DFT results

We ran DFT (r2SCAN) on the (11-20) LuBi3O6 surface [R-3, #148] and found that its surface energy is 0.2 J/m2. We ran hybrid DFT (HSE06) on Pb4MgSeS4 [P3m1, #156] and found that its theoretical band gap is 1.4 eV. When CsK2P [P-3m1] is calculated with r2SCAN+rVV10, the volume is 37 Å³/atom. When the (21-30) Ta2CuZn3 surface [P6_3/mmc, #194] is calculated with DFT (r2SCAN), the work function is 4.3 eV. We ran Boltzmann equation in the hybrid HSE06 on Ca2Te7O16 [C2, #5] (temperature: 300) and found that its mean lattice thermal conductivity at 300 K by the Boltzmann equation in HSE06 is 0.68 W/(m K), its lattice thermal conductivity in its worst direction at 300 K by the Boltzmann equation in HSE06 is 0.54 W/(m K), its ratio of the best direction's lattice thermal conductivity to the worst's at 300 K by the Boltzmann equation in HSE06 is 1.55, its mean width of the phonons, as a share of their frequency, at 300 K by the Boltzmann equation in HSE06 is 5.48 % and its share of the lattice thermal conductivity that is tunnelling between modes at 300 K by the Boltzmann equation in HSE06 is 51.29 %. We ran DFT (r2SCAN) on YZrNbB6 [P6mm, #183] (spin-orbit: if heavy) and found that its phonon-limited resistivity at 300 K along the best direction in r2SCAN, with any correction for spin-orbit coupling is 9.16 μΩ cm, its ratio of the highest to the lowest resistivity by direction in r2SCAN, with any correction for spin-orbit coupling is 1.74, its phonon-limited resistivity at 77 K by Ziman's formula in r2SCAN, with any correction for spin-orbit coupling is 0.56 μΩ cm, its rise of the phonon-limited resistivity with temperature at 300 K in r2SCAN, with any correction for spin-orbit coupling is 0.520 % per K, its Drude lifetime of the electrons at 300 K is 32.8 fs and its plasma energy in r2SCAN is 3.74 eV. When BC20BrF14 [P-1] is calculated with r2SCAN+D4, the shear modulus is 4 GPa and the Young's modulus is 10 GPa. When HgMo3Se6 [P-3m1, #164] is calculated with r2SCAN+rVV10, the density is 7.52 g/cm³, the energy above competing phases is 4 meV/atom and the cohesive energy is 4.17 eV/atom. When MgCd4Se5 [I-4] is calculated with hybrid DFT (HSE06), the theoretical band gap is 1.9 eV. We ran DFT (r2SCAN) on Zr2Nb5Pb [P4/mmm, #123] and found that its density is 8.88 g/cm³, its energy above competing phases is 88 meV/atom, its cohesive energy is 5.81 eV/atom and its states at Fermi level is 1.03 per eV per atom. When Pt5Hf4SnS20 [C2/m, #12] is calculated with r2SCAN+rVV10, the shear modulus is 25 GPa and the Young's modulus is 62 GPa. When BaIr2Sn2 [P4/nmm] is calculated with DFT (r2SCAN), the density is 10.84 g/cm³, the cohesive energy is 5.04 eV/atom and the states at Fermi level is 0.527 per eV per atom.